| formula | case | method | remark | out-of-plane IR intensity per cell [km/mol] |
|---|---|---|---|---|
| bare Ru(0001) | band of the bend of CH bonded to two C, Pt and Ru (the 8th highest in wavenumber of 8 such; 2 modes per cell) at the reacting site after the step Pt(MeCp)Me3 → C9H15Pt* + H* (Pt(MeCp)Me3 dissociates at a C-H bond of the ring's methyl), 1.0 nm² cell | r2SCAN+rVV10 | not checked against measurements; the product may have lower forms | 14 |